Simulation summary

Crystal	Symmetry	Method	Bulk modulus [GPa]
CrIr2Rh	I4/mmm	PET-OMat-S (machine-learned potential)	277